Boltzmann equation in r2SCAN+U gives Ti2VO4 in Fdd2 (temperature: 900, grain: 50) an average frequency-normalised phonon broadening at 900 K from r2SCAN+U Boltzmann transport calculations of 4.87 % and a coherence fraction κ<sub>C</sub>/κ<sub>L</sub> at 900 K (r2SCAN+U, BTE) of 22.37 %. Boltzmann equation in r2SCAN+U predicts that inverse trirutile Cr<sub>2</sub>O<sub>6</sub>W in P4<sub>2</sub>/mnm, no. 136 (temperature: 900) has an average frequency-normalised phonon broadening at 900 K from r2SCAN+U Boltzmann transport calculations of 3.43 % and a coherence fraction κ<sub>C</sub>/κ<sub>L</sub> at 900 K (r2SCAN+U, BTE) of 9.44 %.